PET-OMat-S (machine-learned potential) gives Zn3Cd3S2Se2Te2 (Pm, no. 6) (superlattice with 1/1 periodicity) a G_Hill of 20.10 GPa and a Hill-averaged Young's modulus of 52.86 GPa.